{"formula": "Al₂Zn₃", "sg": "Fddd, No. 70", "xc": "DFT (r2SCAN)", "average QTAIM atomic volume of Zn [Å³]": 16.6, "average QTAIM atomic volume of Al [Å³]": 13.8}
{"formula": "Ni₃La₄Ge₈", "sg": "Pmm2, No. 25", "xc": "DFT (r2SCAN)", "average QTAIM atomic volume of La [Å³]": 21.9, "average QTAIM atomic volume of Ni [Å³]": 14.5, "average QTAIM atomic volume of Ge [Å³]": 22.1}